When a surface Cu atom (bonded to 9 Cu, and to Mo of the adsorbate; level with the adsorbate-free surface's top heavy atom) beside the adsorbed product of the step MoO2Cl2 → MoO2Cl* + Cl* on pristine Cu(111) (coverage 1.14 × 10¹⁴ cm⁻²) is calculated with r²SCAN ΔSCF on r²SCAN+rVV10 geometries (remark: its lab check passed, but had no case like this; the product may have lower forms), the binding energy E_b of the copper 2p3/2 level with respect to the Fermi energy after calibration to one experimental line is 933.01 eV, the Cu 2p3/2 binding energy shift relative to the substrate peak is 0.20 eV, the Cu 2p3/2 CLS in the initial-state approximation, relative to the substrate peak is 0.46 eV and the final-state term of ΔE_B(Cu 2p3/2) relative to the substrate peak is -0.26 eV.